Simulation summary

r2SCAN gives MnIr2Ga4 [R-3m] a hyperbolic bandwidth of 0.00 eV and a mean imaginary part of the interband dielectric function from 800 to 2500 nm of 26.
r2SCAN gives LaNi [No. 62] a hyperbolic bandwidth of 0.00 eV and a mean imaginary part of the interband dielectric function from 800 to 2500 nm of 38.
r2SCAN predicts that Sr2Pt4InGe3 [No. 115] has a hyperbolic bandwidth of 0.00 eV and a mean imaginary part of the interband dielectric function from 800 to 2500 nm of 38.
r2SCAN predicts that Sc4Ir2PtZn [No. 166] has a hyperbolic bandwidth of 0.00 eV and a mean imaginary part of the interband dielectric function from 800 to 2500 nm of 50.
r2SCAN gives Zr6Si2P [No. 189] a hyperbolic bandwidth of 0.00 eV and a mean imaginary part of the interband dielectric function from 800 to 2500 nm of 38.
r2SCAN predicts that Sr2MgCu4Zn3 [No. 115] has a hyperbolic bandwidth of 0.00 eV and a mean imaginary part of the interband dielectric function from 800 to 2500 nm of 41.
r2SCAN gives Y2PtGa [P4/mmm] a hyperbolic bandwidth of 0.00 eV and a mean imaginary part of the interband dielectric function from 800 to 2500 nm of 42.
r2SCAN predicts that CrFe [No. 67] has a hyperbolic bandwidth of 0.00 eV and a mean imaginary part of the interband dielectric function from 800 to 2500 nm of 61.